Calculated properties

* 4H-silicon carbide, complex of a missing C atom and a vanadium substitutional on Si, h site of C, k site of Si, net magnetization 0 μB in the -1 charge state and 1 μB in the -2 charge state, -1 charge state in a metastable structure: HSE06 hybrid DFT (remark: may be a broken-symmetry spin state; a lower electronic state was found) transition level above valence band (-1/-2) 2.22 eV, transition level below conduction band (-1/-2) 0.92 eV
* zinc blende cadmium telluride, Sc substitutional on Cd: r2SCAN+rVV10 with HSE06 band edges + a hydrogenic model with r2SCAN's band mass (remark: spin-orbit coupling matters here, and is left out; less sure for a partly filled d or f shell; this method missed its lab check) transition level above valence band (+1/0) 1.56 eV, transition level below conduction band (+1/0) 0.01 eV
* diamond cubic Si [Fd-3m], Ge on Si's site next to interstitial F, net spin 1 μB at charge 0 and 0 μB at charge -1, in a metastable form at charge 0: DD-r2SCAN (remark: one charge is never the lowest (negative U); the pair isn't bound at some charges) transition level above valence band (0/-1) 0.06 eV, transition level below conduction band (0/-1) 1.09 eV
* monoclinic hafnia [P21/c, No. 14], complex of a N substitutional on O and a N substitutional on O, at O sites with 3 Hf neighbors (average 2.08 Å) and 3 Hf neighbors (average 2.08 Å), spin moment 1 μB in the +3 charge state and 2 μB in the +2 charge state, with the +3 charge state in a metastable structure: DD-r2SCAN (remark: it has rearranged away from the named sites; the spin is unsure) transition level above valence band (+3/+2) 2.25 eV, transition level below conduction band (+3/+2) 4.33 eV